Fr3CsBrCl3 (space group #38) by r2SCAN+rVV10 -> mean electron mass 0.36 m_e
Pd6CoAl2 (space group #69) by PET-OMat-S (machine-learned potential) -> volume 14 Å³/atom
ordered TiNiGe0.25Si0.75 (space group #6), uniaxial strain ∥ [100]: +1%, transverse dimensions constant by PET-OMat-S (machine-learned potential) -> energy relative to the unstrained cell 1.001 meV/atom, uniaxial stress, positive in tension 2.386 GPa
Y2C3N6 (space group #167), (0001)-plane biaxial strain: +1.2% by HSE -> lattice constant a 6.536 Å, lattice constant c 29.44 Å, density 2.725 g/cm³, mean distance to the nearest neighbour 1.425 Å, shortest distance from Y to its first shell of neighbours 2.343 Å, longest distance from Y to its first shell of neighbours 2.395 Å